At the transition-state theory on optB88-vdW//r²SCAN+rVV10 level, tricarbonyl(trimethylenemethane)ruthenium adsorbed on a full inhibitor layer of 3-hexyne (bound by hexyne → C6H9* + ½ H2; 2.8 per nm²) on pristine TiN(100) (1.78 nm² cell) (remark: not checked against measurements; its electronic state is in doubt; with estimated vibrations) shows a log10 k$_{des}$ (k$_{des}$ in s⁻¹) for desorption of the intact molecule at 150 °C of 11.3 and a log10 k$_{des}$ (k$_{des}$ in s⁻¹) for desorption of the intact molecule at 250 °C of 12.9. According to transition-state theory on HSE06-D3(BJ)//r²SCAN+rVV10, MoO2Cl2 adsorbed on a full inhibitor layer of (dimethylamino)trimethylsilane (bound by SiMe3(NMe2) + H* → SiC3H9* + C2H7N; 2.5 per nm²) on OH-terminated α-cristobalite SiO$_2$(101) (single silanols, 4.9 OH/nm²) (1.63 nm² cell) (remark: not checked against measurements; with estimated vibrations) has a log10 k$_{des}$ (k$_{des}$ in s⁻¹) for desorption of the intact molecule at 250 °C of 12.6. According to transition-state theory on optB88-vdW//r²SCAN+rVV10, H2 adsorbed on Cu2O(100) with 5.6 bridging OH per nm² (a model of copper's native oxide), carrying the product of Ru(EtCp)2 → C14H17Ru* + H* (by C-H scission, and then H2O leaves to the gas, taking the surface's OH with it) (1.43 nm² cell) (remark: not checked against measurements; the precursor's own reaction is doubtful; the reference surface relaxed to a lower form) has a log10 k$_{des}$ (k$_{des}$ in s⁻¹) for desorption of the intact molecule at 150 °C of 12.7, a log10 k$_{des}$ (k$_{des}$ in s⁻¹) for desorption of the intact molecule at 250 °C of 12.8, a log10 k$_{des}$ (k$_{des}$ in s⁻¹) for desorption of the intact molecule at 350 °C of 12.8 and a log10 k$_{des}$ (k$_{des}$ in s⁻¹) for desorption of the intact molecule at 450 °C of 12.8. According to transition-state theory on optB88-vdW//r²SCAN+rVV10, dicarbonyl(cyclopentadienyl)cobalt adsorbed on a full inhibitor layer of (dimethylamino)trimethylsilane (bound by SiMe3(NMe2) → SiC5H14N* + ½ H2; 1.9 per nm²) on bare Ru(0001) (1.57 nm² cell) (remark: not checked against measurements; it binds more strongly between the inhibitors; with estimated vibrations) has a log10 k$_{des}$ (k$_{des}$ in s⁻¹) for desorption of the intact molecule at 150 °C of 12.6.